Computed values

crystal & space group & case & method & remark & specific surface energy [J/m2] \\
\hline
LaZn4 & Cmcm & (110) surface, 15.9 Å film & HSE06 & doubtful: it includes the strain energy of another functional's geometry & 1.00 \\
La2Ni2Ag & P4/mbm & (101) surface, 8.5 Å film & r2SCAN & - & 1.01 \\
BaAlSnH & P3m1 & (11-20) surface, 9.1 Å film & r²SCAN+rVV10 & doubtful: it includes the strain energy of another functional's geometry & 0.91 \\
MnB & Cmcm & (100) surface, 8.7 Å film & PBEsol & - & 3.94 \\
(100)-oriented NiAuSn$_{2}$ surface & Pmmn & 7.7 Å thick layer & LDA & doubtful: it includes the strain energy of another functional's geometry & 0.89 \\
(11$\bar{2}$0)-oriented SrPbSe$_{2}$ surface & R$\bar{3}$m & 8.7 Å thick layer & SevenNet-0 (machine-learned potential) & - & 0.42 \\
(001)-oriented anti-B-sesquioxide-type Mg$_{3}$N$_{2}$ surface & - & 10.6 Å thick layer & PET-OMAD-S (machine-learned potential) & - & 2.29 \\
NbTi2C3 & P-3m1 & (10-10) surface, 8.0 Å film & PET-OMAD-S (machine-learned potential) & - & 3.96 \\